PBEsol gives the (110) surface plane of rutile GeO2 (slab thickness = 6.3 Å) an ionization potential of 8.1 eV.
PBE predicts that a (001) surface slab of TiO2 (thickness of about 9 Å, with substitution of the outermost O by S) has an ionization potential of 6.0 eV.
r2SCAN+D4 predicts that a 2D sheet of monoclinic AlCl3 in C2/m, No. 12 (3 monolayers) has an ionization potential of 8.2 eV.
HSE06@PBE gives the (010) surface plane of orthorhombic GaBO2S in Ima2, No. 46 (slab thickness = 18.0 Å) an ionization potential of 7.0 eV.
rev-vdW-DF2 predicts that a 2D sheet of monoclinic SnGeSeTe in Pm, No. 6 (2 monolayers) (remark: doubtful) has an ionization potential of 4.2 eV.
PBEsol predicts that the (110) surface plane of chalcopyrite CuGaS2 (slab thickness = 7.5 Å) has an ionization potential of 5.4 eV.
HSE06 gives the (010) surface of YScO3 in P21/m (7.5 Å film) an ionization potential of 5.7 eV.
r2SCAN+rVV10 predicts that a 2D sheet of orthorhombic ordered SnS1.5Se0.5 in Pmc21, No. 26 (2 monolayers) (remark: doubtful) has an ionization potential of 6.4 eV.